Computed values

We ran DD-r²SCAN on O_i in α-quartz silicon dioxide (No. 154) (net magnetization 1 μB (q = -1), 0 μB (q = -2), metastable geometry for q = -2) (remark: one vibration describes it poorly; such values missed their lab check) and found that its Huang–Rhys factor S for relaxation in charge state -1 from the geometry of charge state -2 is 73, its ħω_eff, charge state q = -1, along the -1/-2 configuration coordinate is 26 meV, its Huang–Rhys factor S for relaxation in charge state -2 from the geometry of charge state -1 is 68, its ħω_eff, charge state q = -2, along the -1/-2 configuration coordinate is 33 meV and its PL band width W(0 K) for hole capture by the -2 state is 0.57 eV. We ran RPBE//r²SCAN+rVV10 on the etch step (*N)2(*NH)Si(NH2) + HCl(g) → (*N)(*NH)SiCl(NH2) + *NH (HCl breaking the Si-N back bond (to *N)) on β-Si3N4(0001) with 6.0 NH2 and 6.0 NH per nm² (1.50 nm² cell) (remark: not checked against measurements) and found that its reaction energy referenced to the separated reactants is 0.95 eV. We ran HSE06 + transition-state theory with a kT/h prefactor on a Si dangling bond (backed by three N) near the interface of Si3N4 on the polar faces of Al0.25Ga0.75N (1.0 Å into the amorphous Si3N4 from interface 2, the N face, (000-1), of Al0.25Ga0.75N against Si3N4, total charge 0, reaction: Si-H → bare Si + H on a nearby anion) (remark: one path at one site in one model; a route with other bond changes is lower; not checked against measurements) and found that its log10 of the zero-point-energy-corrected forward reaction frequency in Hz (s⁻¹) at 125 °C is -22.7, its log10 of the zero-point-energy-corrected forward reaction frequency in Hz (s⁻¹) at 400 °C is -7.9, its log10 k_−1 (k_−1 in s⁻¹, reverse step, ZPE-corrected) at 125 °C is -2.6 and its log10 k_−1 (k_−1 in s⁻¹, reverse step, ZPE-corrected) at 400 °C is 4.0. When the gas-phase reaction SiMe3(OEt) + HF → SiMe3F + EtOH is calculated with ωB97M(2)//PBE0-D3(BJ) (remark: not checked against measurements), the heat of reaction at 298 K (ΔH, negative if exothermic) is -43.7 kJ/mol. When the gas-phase dissociative ionization e⁻ + SnCl(OH)2 → SnCl(OH)⁺ + OH + 2 e⁻ is calculated with r²SCAN-D4//ωB97X-D3(BJ) (remark: not checked against measurements), the thermochemical reaction threshold ΔE(0 K) is 11.48 eV. When an O atom (bonded to 1 In and 2 Ga; 3.80 Å from the defect) at an O vacancy (charge 0; the missing O was bonded to 3 In and 1 Ga; nearest metals In at 1.7 Å, In at 2.2 Å, Ga at 2.2 Å, In at 2.3 Å and Ga at 3.5 Å) in InGaZnO4 in the amorphous state is calculated with LAK on r²SCAN geometries (remark: such values missed their lab check; a learned potential made the glass; it may ionize in a larger cell), the ¹⁷O quadrupole coupling constant (C_Q) is 4.80 MHz. We ran harmonic transition-state theory on RPBE//rev-vdW-DF2 on the elementary step SiH2OC(CH3)(CHC(CH3)(O))* → SiHOC(CH3)(CHC(CH3)(O))* + H* over the Ni/Si-terminated NiSi(111) slab (remark: the barrier may be too low, as DFT didn't follow the whole path) and found that its lg(k_fwd/s⁻¹) at 200 °C is 9.3, its lg(k_fwd/s⁻¹) at 300 °C is 9.9, its lg(k_fwd/s⁻¹) at 400 °C is 10.3 and its log10(k_rev/s⁻¹) at 300 °C, per site at unit coverages is 3.2. When Ti ad-cluster of 4 atoms on Cu(111) (adsorbed without reacting with the surface) is calculated with DFT (PBEsol) (remark: the same calculation in r2SCAN+rVV10 missed its lab check), the energy of the heaped or upright form less the flat-lying form is 0.86 eV. We ran HSE06 hybrid DFT on the C_Al–C_Al center in α-aluminium oxide (No. 167) (most stable geometry for each charge state) (remark: the supercell may bias an open shell's anisotropy; not checked against measurements) and found that its linear strain dependence of the formation energy under in-plane biaxial tension on (001), defect charge +4, Fermi level pinned at the valence band edge is 336 meV/%, its dE_f/dε for uniaxial stress ∥ [100] (ε > 0 in tension, q = +4, E_F = E_VBM, min. over orientations) is 91 meV/% and its max ∂E_form/∂ε for [100] uniaxial stress, tension positive, maximum taken over orientations, charge state q = +4, ε_F = VBM is 138 meV/%. We ran HSE06 ΔSCF on r²SCAN+rVV10 geometries on a C atom (bonded to 2 H and 2 C) of gaseous N,N-dimethylpropylamine (NMe2Pr) (isolated molecular species) and found that its C 1s XPS binding energy on the vacuum scale with single-line experimental calibration is 290.48 eV and its C 1s XPS peak shift in binding energy, referenced to C with 4 bonded H neighbours in CH4 vapour is -0.36 eV. When an O atom (neighbours Zn at 1.95 Å (which has 4 O), In at 2.11 Å (5 O), In at 2.16 Å (6 O), In at 2.24 Å (6 O)) in amorphous indium gallium zinc oxide with an atomic ratio of In:Ga:Zn = 2:2:1 (pristine, quenched model 3, 1 eV broadening, energies calibrated against the measured ZnO peak) is calculated with r²SCAN with a full core hole (remark: such values missed their lab check; a learned potential made the glass), the onset energy of the oxygen K-edge NEXAFS spectrum at the 0.25 Mb level is 531.87 eV, the spectral centroid E_c of the oxygen K-edge absorption in the range 528 to 548 eV is 538.61 eV, the energy position of peak 1 of 5 in the O K-edge X-ray absorption near-edge structure is 533.5 eV, the photon energy of O K-edge absorption peak 2 of 5 is 535.3 eV, the hν at O K-edge XAS peak 3 of 5 is 538.7 eV and the energy of the 4th of 5 peaks in the oxygen K-edge X-ray absorption spectrum is 543.8 eV. When O vacancy with added S near the amorphous SiO2/amorphous InGaZnO4 interface (1.3 Å from interface 1 on the amorphous InGaZnO4 side) is calculated with HSE06 hybrid DFT (remark: one site in one model; includes a wider rearrangement of the stack; not checked against measurements), the detachment energy of sulfur as a free atom, with the charge state staying at +1 is 3.09 eV. We ran RPBE//r²SCAN+rVV10 on the reaction AsH3(g) → AsH2* + H* (dissociative adsorption) at the two atoms of one dimer (bare Si and bare Si) on otherwise bare Ge(001)-2×1 surface with a full top layer of Si atoms (surface supercell of 2.56 nm²) (remark: r2SCAN+rVV10 missed its lab check on barriers) and found that its activation energy with respect to the adsorbed reactant is 0.50 eV, its saddle-point energy relative to the separated reactants is 0.11 eV and its reverse barrier is 1.96 eV. When the step H2O* + I* → HI* + OH* on TaSi2(10-12) with Si termination is calculated with harmonic transition-state theory on optB88-vdW//rev-vdW-DF2 (remark: the same calculation in rev-vdW-DF2 missed its lab check on barriers; the surface itself rearranges), the log10 of the forward rate constant in s⁻¹ at 200 °C, per site at unit coverages is 4.6, the log10 of the forward rate constant in s⁻¹ at 300 °C, per site at unit coverages is 5.9 and the log10 of the forward rate constant in s⁻¹ at 400 °C, per site at unit coverages is 6.8. When AlF* on Al-terminated Al3Ti(110) is calculated with RPBE//rev-vdW-DF2 (remark: the same calculation in rev-vdW-DF2 missed its lab check on binding energies), the Gibbs free energy change on adsorption (harmonic) at 200 °C and 10 Pa is -0.52 eV, the Gibbs free energy change on adsorption (harmonic) at 300 °C and 10 Pa is -0.29 eV and the Gibbs free energy change on adsorption (harmonic) at 400 °C and 10 Pa is -0.07 eV. We ran ωB97M-V/SMD//B3LYP-D4 on the second transition state in the aqueous cleavage of the B-O bond of B(OH)F-OSi(OH)3 (a cluster model of borosilicate glass) by HF (3 further explicit waters, etchant at 1 mol/L, associative path; at this point: H transfer) and found that its Wiberg bond order (WBO) of the boron–oxygen bond to the leaving group is 0.60, its IAO atomic charge at the B centre is 1.03 e and its IAO charge on the leaving O is -0.82 e. We ran RPBE on Cl substituting for Al at the Σ9 (221)[1-10] symmetric tilt grain boundary in CsCl-type NiAl (1.35 solute atoms per nm²) (remark: not checked against measurements; a lower structure may exist) and found that its E_seg at the most stable site vs. the same site type in bulk NiAl (negative if bound) is -1.50 eV. When an isolated pair of neutral Ti and Pd atoms (lowest electronic state found, head-on collision, by centre-of-mass energy) is calculated with scalar-relativistic CCSD(T) (remark: not checked against measurements), the r_min(E = 1 eV) is 1.684 Å, the r_min(E = 3 eV) is 1.606 Å, the r_min(E = 10 eV) is 1.453 Å, the r_min(E = 30 eV) is 1.265 Å, the r_min(E = 100 eV) is 1.025 Å and the r_min(E = 300 eV) is 0.807 Å. We ran r²SCAN+rVV10 on the reaction Hf(OiPr)4 → Hf(OiPr)3* + OiPr* (Hf(OiPr)4 = tetraisopropoxohafnium) at a full inhibitor layer of acetylacetone (enol) (bound by Hacac → C5H7O2* + ½ H2; 2.7 per nm²) on W (110), bare (supercell area of 1.48 nm²) (remark: an unconfirmed saddle) and found that its Bader charge of the reacting Hf atom at the transition state is 2.64 e and its Bader charge of the reacting O atom at the transition state is -1.19 e. We ran harmonic transition-state theory on rev-vdW-DF2 on the reaction SiBrCl2* → SiCl2* + Br* on Si-terminated NbSi2(10-12) (remark: this method missed its lab check on barriers) and found that its lg(k_fwd/s⁻¹) at 200 °C is 11.0, its lg(k_fwd/s⁻¹) at 300 °C is 11.3, its lg(k_fwd/s⁻¹) at 400 °C is 11.5 and its log10(k_rev/s⁻¹) at 300 °C, per site at unit coverages is 7.6. When the reaction Si-C + NH3 → Si-NH2 + H-C of one molecule with one Si-C bond in hydrogenated amorphous silicon carbonitride (SiCN:H) with 39% H (modelled as Si36N22C28H54) (at one 1.96 Å bond picked for a low transition state, with the attacked Si bonded to 1 N and 3 C, and the leaving C to 1 H and 3 Si at angles of 102°, 111° and 121° to the bond) is calculated with rev-vdW-DF2 on r²SCAN+rVV10 geometries (remark: not checked against measurements; the glass is a bond-switching model), the energy of the unreacted molecule adjacent to the bond vs. the isolated molecule and guest-free glass is -0.32 eV. When interstitial Ti diffusion in tantalum monocarbide (TaC) (No. 225) is calculated with r2SCAN meta-GGA, the QTAIM (Bader) net atomic charge of Ti at the saddle point is 1.14 e, the local magnetic moment on Ti in the transition state is 0.0 Bohr magnetons, the relaxation volume at the saddle point is 22.4 Å^3, the shortest Ti-C interatomic distance at the saddle point is 1.92 Å and the shortest Ti-Ta interatomic distance at the saddle point is 2.13 Å. We ran r2SCAN meta-GGA on Si-terminated fluorite NiSi2(111) roughened by a half-monolayer strip of its own atoms between two straight steps (cut with its top layer 0.78 Å above the next (Ni) layer, steps about 13.2 Å apart, 100 Å² surface cell) (remark: not checked against measurements) and found that its share of surface-reflected electrons that conserve k∥ is 0.69 and its interband reflection fraction for electrons is 0.24. When the aqueous cleavage of the Si-Cl bond of SiCl3-Cl by water (3 further explicit waters, in pure water, associative path) is calculated with r²SCAN-D4/SMD//B3LYP-D4 (remark: this method missed its lab check; the change with temperature is unreliable), the log10(k_Eyring/s⁻¹) per bond at 80 °C in pure water is 4.4 and the log10(k_Eyring/s⁻¹) per bond at 160 °C in pure water is 4.6. When gaseous Mo(EtCp)(CO)2⁻ (singlet, anion of: dicarbonyl(ethylcyclopentadienyl)molybdenum) is calculated with B2GP-PLYP-D3(BJ)//ωB97X-D3(BJ), the electronic energy of the triplet state with respect to the singlet state is 0.45 eV. We ran scalar-relativistic PBE0 on the Kr + Tl system (two neutral atoms in free space) (lowest-energy state found, zero impact parameter, as a function of c.m. collision energy) (remark: not checked against measurements; lacks spin-orbit coupling, which matters here) and found that its r_min(E = 1 eV) is 2.549 Å, its r_min(E = 3 eV) is 2.232 Å, its r_min(E = 10 eV) is 1.873 Å, its r_min(E = 30 eV) is 1.555 Å and its r_min(E = 100 eV) is 1.230 Å. When an O atom (bonded to 1 Ga and 3 Zn at 1.93 to 2.03 Å) in amorphous gallium-zinc oxide (1:2 Ga:Zn) (defect-free, melt-quenched sample 1) is calculated with r²SCAN with semicore states (remark: such values missed their lab check; a learned potential made the glass), the ¹⁷O quadrupole coupling constant (C_Q) is 1.75 MHz. When the B_Si–Ga_Si center in silicon-I (most stable geometry for each charge state) is calculated with HSE06 hybrid DFT, the formation energy change ΔE_form at the VBM for defect charge -1 and a -1.5% hydrostatic change in cell volume is -121 meV, the formation energy change ΔE_form at the VBM for defect charge -1 and a +1.5% hydrostatic change in cell volume is 112 meV, the strain-induced change in formation energy of the defect in charge state -1 with the Fermi level at the valence band maximum, most favourable orientation, (001) biaxial strain of -2% is -347 meV, the strain-induced change in formation energy of the defect in charge state -1 with the Fermi level at the valence band maximum, most favourable orientation, (001) biaxial strain of +2% is -13 meV, the E_form(ε = -1%) − E_form(ε = 0), uniaxial σ ∥ [110], q = -1, E_F = E_V, lowest-energy orientation is -147 meV and the E_form(ε = +1%) − E_form(ε = 0), uniaxial σ ∥ [110], q = -1, E_F = E_V, lowest-energy orientation is -12 meV. We ran r2SCAN meta-GGA on an O atom (bonded to 3 In and 1 Ga; 2.76 Å from the defect) at interstitial H (charge +1; as a hydroxyl; nearest metals In at 2.6 Å, In at 2.8 Å, In at 2.8 Å, In at 3.0 Å and Ga at 3.1 Å) in amorphous indium gallium zinc oxide with an atomic ratio of In:Ga:Zn = 2:1:1 (remark: such values missed their lab check; a learned potential made the glass; the sign means little, as η is near 1) and found that its ¹⁷O quadrupole coupling constant (C_Q) is 2.52 MHz and its quadrupolar asymmetry parameter η_Q is 0.97. When one NH3 molecule in amorphous SiO2 (OH/Si = 1/6, modeled as Si36O75H6) (at rest in the deepest energy well of a single cell, centered 2.25 Å from the closest atom of the undisturbed matrix, with a closest contact of 1.60 Å between N and H) is calculated with r²SCAN+rVV10 (remark: the glass is a bond-switching model), the guest harm. vib. freq. (highest, glass fixed) is 3550 1/cm, the 2nd highest harmonic eigenfrequency of the guest with the glass immobilised is 3540 1/cm, the 3rd highest harmonic frequency from the guest-only partial Hessian is 3430 1/cm, the harmonic vibrational frequency of the guest's 4th highest mode with the glass atoms frozen is 1650 1/cm, the harmonic vibrational frequency of the guest's 5th highest mode with the glass atoms frozen is 1630 1/cm and the harmonic vibrational frequency of the guest's 6th highest mode with the glass atoms frozen is 1140 1/cm. We ran ωB97M-V/C-PCM//B3LYP-D4 on the aqueous cleavage of the Si-Ge bond of Si(GeH3)(OH)2-GeH3 (a cluster model of SiGe) by water (helped by H3PO4) (3 further explicit waters, etchant at 1 mol/L, associative path) (remark: this method missed its lab check) and found that its ΔG(separated reactants → reactant complex) at 25 °C is 17.3 kJ/mol, its ΔG of TS1 for Si-O bond formation at 25 °C with respect to the separate reactants is 80.5 kJ/mol, its ΔG(INT1, adduct) at 25 °C relative to separated reactants is 79.3 kJ/mol, its relative Gibbs energy of TS2 (Si-Ge cleavage and H transfer, 25 °C, separated reactants = 0) is 81.9 kJ/mol, its ΔG(IM2) relative to isolated reactants (bond cleaved, new group on central atom, T = 25 °C) is 65.5 kJ/mol and its Gibbs free energy of TS3 (2 H transfers) relative to the separated reactants at 25 °C is 74.5 kJ/mol. We ran CCSD(T)//ωB97X-D3(BJ) on the gas-phase EI fragmentation Fe(NO) + e⁻ → [NO]⁺ + Fe + 2e⁻ (remark: not checked against measurements; a ground state's spin is unsure) and found that its thermochemical reaction threshold ΔE(0 K) is 10.05 eV.